DFT results

crystal & system & method & remark & N$_{contacts}$/A for Sc(film)–V(electrode) [per nm²] & shortest Sc(film)–V(electrode) distance [Å] & average Sc–V contact length (Sc in the film, V in the electrode) [Å] & N$_{contacts}$/A for Al(film)–V(electrode) [per nm²] & shortest Al(film)–V(electrode) distance [Å] & average Al–V contact length (Al in the film, V in the electrode) [Å] \\
\hline
shorted metal-insulator-metal capacitor with VN(001) electrodes and a wurtzite Al$_{0.67}$Sc$_{0.33}$N(0001) dielectric & 8 cation monolayers, zigzag-chain minority-cation order, rs-VN epitaxially strained to the film, abrupt interfaces, single-domain state, values for the interface that P points toward & r2SCAN+rVV10 & not checked against measurements & 13.3 & 2.84 & 3.24 & 18.1 & 2.89 & 3.10 \\